DFT results

compound	space group	theory	volume per atom [A^3/atom]
Ca₃CeAgV₃O₁₃	P1̄	r2SCAN+U	13
Zr₂Co₃Al	P6₃/mmc	r²SCAN	15
CuV2O6	C2/c	r2SCAN+U	14
Ba₃FeN₃	P6₃/m	r²SCAN	23